Calculated properties

InGeTe (#166) by optB86b-vdW => formation energy -0.16 eV per atom